Computed values

crystal & space group & method & Voigt–Reuss–Hill shear modulus [GPa] & modulus of elasticity (Hill average) [GPa] & largest normal-mode wavenumber at the simulation cell's Brillouin-zone center [cm-1] & excess enthalpy over a mechanical mixture of Fm3̄m Mg₂Ge and Fm3̄m Mg₂Sn [meV/atom] & VRH Poisson's ratio & polycrystalline longitudinal sound velocity [km/s] \\
\hline
Mg4SnGe & P4/mmm & PET-OMAD-S (machine-learned potential) & 28.24 & 69.99 & 293.6 & 14.28 & 0.239 & 4.920 \\